Crystal; Case; Method; Remark; EA [eV]
WMoSe4; 2D sheet; GGA-PBE; -; 3.76
SnSeS; 2D sheet, ε_biax = +0.75% in plane; GGA-PBEsol; -; 5.46
BiSbSe3; 2D sheet; TPSS; -; 4.96
BP; sheet; r²SCAN; -; 4.18
WTe2; 2D sheet; GGA-PBEsol; -; 3.51
In5GaS6; 2D sheet, lattice parameters set to In5GaSe6 values; r²SCAN; doubtful; 4.87
GeO; 2D sheet; GGA-PBE; -; 3.37
WSeTe; 2D sheet, uniaxial ε = -0.5% along the shortest lattice translation; HSE06@PBE; -; 3.09